DFT results

Ti2O2N (space group #12) | r²SCAN | elastic shear modulus 106 GPa | modulus of elasticity 272 GPa
Ga16Au9Cs (space group #123) | r²SCAN+rVV10 | elastic shear modulus 15 GPa | modulus of elasticity 40 GPa
W2InO6 (space group #225) | r²SCAN+rVV10 | elastic shear modulus 109 GPa | modulus of elasticity 285 GPa
ZnCd2O3 (space group #44) | r²SCAN | elastic shear modulus 22 GPa | modulus of elasticity 62 GPa
Cu2BeGeS4 (space group I-4) | r²SCAN | elastic shear modulus 45 GPa | modulus of elasticity 117 GPa
K2Ge2O3 (space group I213) | r²SCAN | elastic shear modulus 21 GPa | modulus of elasticity 52 GPa
Al5GaSc2 (space group #107) | r²SCAN | elastic shear modulus 69 GPa | modulus of elasticity 165 GPa
TiPd3Pt4 (space group I4/mmm) | r²SCAN | elastic shear modulus 75 GPa | modulus of elasticity 203 GPa
IrCoFe2 (space group #225) | r²SCAN | elastic shear modulus 91 GPa | modulus of elasticity 239 GPa
Ge31Si (space group #115) | r²SCAN | elastic shear modulus 56 GPa | modulus of elasticity 133 GPa
In3Te4 (space group R-3m) | r²SCAN+rVV10 | elastic shear modulus 17 GPa | modulus of elasticity 43 GPa
Co2MnAl (space group Fm-3m) | r²SCAN | elastic shear modulus 118 GPa | modulus of elasticity 296 GPa
NaThAgAs2 (space group P3m1) | r²SCAN | elastic shear modulus 25 GPa | modulus of elasticity 58 GPa
TaRaO3 (space group #221) | r²SCAN | elastic shear modulus 104 GPa | modulus of elasticity 265 GPa
Zr4B6S (space group P63/mmc) | GGA-PBEsol | elastic shear modulus 203 GPa | modulus of elasticity 470 GPa
W2ScC3 (space group #194) | GGA-PBEsol | elastic shear modulus 179 GPa | modulus of elasticity 447 GPa